gas-phase dissociative electron attachment e⁻ + InH3(NHMe2) → InH3⁻ + HNMe2 by PBE0-D3(BJ)//ωB97X-D3(BJ) (remark: not checked against measurements) → 0 K thermochemical threshold energy 0.30 eV
gas-phase dissociative ionization e⁻ + B(allyl)Me2 → BMe2⁺ + allyl + 2 e⁻ by CCSD(T)//ωB97X-D3(BJ) (remark: not checked against measurements) → 0 K thermochemical threshold energy 9.82 eV
gas-phase dissociative ionization e⁻ + InCp → In + Cp⁺ + 2 e⁻ by r2SCAN-D4//ωB97X-D3(BJ) (remark: not checked against measurements) → 0 K thermochemical threshold energy 11.31 eV
gas-phase ion-pair formation e⁻ + SnMe(OH) → SnMe⁺ + OH⁻ + e⁻ by ωB97M-V//ωB97X-D3(BJ) (remark: not checked against measurements) → 0 K thermochemical threshold energy 8.93 eV